Computed values

[r2SCAN+U] Cr2O3F (space group Pmn21): calculated band gap = 0.00 eV
[HSE06 with spin-orbit coupling] orthorhombic Cu2SiTe3 (space group Imm2): narrowing of HSE06's band gap by spin-orbit coupling = 0.00 eV
[hybrid DFT (HSE06)] cubic InNiPa (space group F-43m): calculated band gap = 0.38 eV
[r2SCAN+U] Fe2ThUO6 (space group Pmc21): calculated least direct gap = 0.80 eV
[DFT-PBE] monoclinic AuPbF8 (space group C2/m): density = 5.33 g/cm³, energy above competing phases = 43 meV/atom, cohesive energy = 2.85 eV/atom
[r2SCAN+rVV10] monoclinic B2SeS2 (space group P21/m): volume = 21.9 Å³/atom
[DFT (r2SCAN)] triclinic CoNi5LiO8 (space group P-1): volume = 9.2 Å³/atom
[DFT (r2SCAN)] hexagonal Al2Ta (space group P63/mmc): formation energy = -0.26 eV/atom
[DFT (r2SCAN)] Fe5O8 (space group P-1): largest atomic moment = 3.67 μB, magnetisation = 0.36 T, lead of parallel spins over the best other order = -294 meV per magnetic atom
[hybrid DFT (HSE06)] monoclinic AgLuF4 (space group P21/m): calculated band gap = 4.42 eV
[r2SCAN+D4] monoclinic C2O2S3 (space group P21): net magnetic moment = 0.00 μB/atom
[DFT (r2SCAN)] tetragonal Ir2Ni (space group P4/mmm): net magnetic moment = 0.00 μB/atom